Within transition-state theory on optB88-vdW//r2SCAN+rVV10, the reaction O-H* + HfCp2Me2 → O-Hf(C5H5)2Me* + CH4 (HfCp2Me2 = bis(cyclopentadienyl)dimethylhafnium) at a full inhibitor layer of trimethoxy(propyl)silane (bound by Si(nPr)(OMe)3 + H* → SiC5H13O2* + CH4O; 2.8 per nm²), less one molecule per cell, on amorphous SiO2 with 4.1 OH per nm² (1.45 nm² cell, gas at 10 Pa) (remark: not checked against measurements; one patch of a glass that a learned potential made; the slab has a lower form; with estimated vibrations) is found to have an Arrhenius activation energy of the surface reaction starting from the adsorbed state at 250 °C of 0.88 eV, a common logarithm of the forward reaction rate coefficient (per second, from the adsorbed state) at 250 °C of 2.4, a common logarithm of the rate coefficient for the reverse process (per second) at 250 °C of -13.6, an Arrhenius activation energy for product desorption into the gas phase at 250 °C of 0.34 eV, a decadic logarithm of the rate constant for release of the gaseous product from the surface in s⁻¹ at 250 °C of 9.3 and a log10 of the reaction probability per surface collision at 250 °C of -6.1.
The reaction Hf(NEtMe)4 → C12H31HfN4* + H* (by C-H scission; Hf(NEtMe)4 = tetrakis(ethylmethylamido)hafnium) at a full inhibitor layer of 3-hexyne (bound by hexyne → C6H9* + ½ H2; 2.7 per nm²) on bare Cu(111) (1.48 nm² cell, gas at 10 Pa) was studied in transition-state theory on r2SCAN+rVV10 (remark: not checked against measurements; an unconfirmed saddle; the inhibitors move aside, over an unknown barrier; with estimated vibrations), where its Arrhenius activation energy of the surface reaction starting from the adsorbed state at 250 °C equals 1.41 eV, its lg(A/s⁻¹) for the forward reaction of the adsorbed reactant, T = 250 °C equals 12.4, its common logarithm of the forward reaction rate coefficient (per second, from the adsorbed state) at 250 °C equals -1.2 and its log10 of the reaction probability per surface collision at 250 °C equals -14.9.
The reaction N-H* + Hf(NMe2)4 → N-Hf(NMe2)3* + HNMe2 (Hf(NMe2)4 = tetrakis(dimethylamido)hafnium) at a full inhibitor layer of methanesulfonic acid (bound by MeSO3H + NH2* → CH3SO3* + NH3; 3.4 per nm²), less one molecule per cell, on a-Si3N4 slab terminated by NH2 (4.3 nm⁻²) and NH (4.3 nm⁻²) (1.16 nm² supercell, gas pressure 10 Pa) was studied in transition-state theory on optB88-vdW//r2SCAN+rVV10 (remark: not checked against measurements; its edge-sharing tetrahedra may be unusually reactive; one patch of a glass that a learned potential made; the slab has a lower form; with estimated vibrations), where its Arrhenius activation energy of the surface reaction starting from the adsorbed state at 250 °C equals 1.39 eV, its common logarithm of the forward reaction rate coefficient (per second, from the adsorbed state) at 250 °C equals -0.3, its common logarithm of the rate coefficient for the reverse process (per second) at 250 °C equals 9.2 and its log10 of the reaction probability per surface collision at 250 °C equals -14.2.
The reaction [C4H11O3P]* + Ru(PhEt)(Et-chd) → [C4H11O3P]Ru(PhEt)* + Et-chd (Ru(PhEt)(Et-chd) = (1-ethyl-1,4-cyclohexadiene)(ethylbenzene)ruthenium) at a full inhibitor layer of butylphosphonic acid (bound by BuPO3H2 → PC4H10O3* + ½ H2; 5.7 per nm²) on Ru (0001), bare (1.57 nm² supercell, gas pressure 10 Pa) was studied in transition-state theory on r2SCAN+rVV10 (remark: not checked against measurements; crowded by its periodic images; from a constrained structure, not a true saddle; its electronic state is in doubt; the reference layer relaxed to a lower form; with estimated vibrations), where its Arrhenius activation energy of the surface reaction starting from the adsorbed state at 250 °C equals 6.86 eV, its lg(A/s⁻¹) for the forward reaction of the adsorbed reactant, T = 250 °C equals 15.0 and its common logarithm of the forward reaction rate coefficient (per second, from the adsorbed state) at 250 °C equals -51.0.